DFT results

HSE06+D3 gives HfOI₂ in R3m, rhombohedral (under 1 GPa) a lattice constant a of 3.670 Å, a lattice constant c of 23.77 Å, a density of 8.054 g/cm³, a mean distance to the nearest neighbour of 2.595 Å, a shortest distance from O to its first shell of neighbours of 2.119 Å and a longest distance from O to its first shell of neighbours of 2.119 Å.

r²SCAN gives CuHg2AlSe4 in Cm (+1% uniaxial strain along [001]) a lattice constant a of 15.45 Å, a lattice constant b of 4.098 Å, a lattice constant c of 7.214 Å, a density of 6.571 g/cm³, a mean distance to the nearest neighbour of 2.458 Å and a shortest distance from Cu to its first shell of neighbours of 2.379 Å.

r²SCAN+D3(BJ) predicts that C₁₄H₁₀N₄S₄ in C2/m, monoclinic has a lattice constant a of 27.41 Å, a lattice constant b of 3.254 Å, a lattice constant c of 7.934 Å, a density of 1.729 g/cm³, a mean distance to the nearest neighbour of 1.203 Å and a β of the conventional cell of 100.2 °.

r²SCAN+D3(BJ) gives Zr₄O₄TeS₃ in I4mm, tetragonal a lattice constant a of 4.944 Å, a lattice constant c of 16.38 Å, a density of 5.413 g/cm³ and a mean distance to the nearest neighbour of 2.377 Å.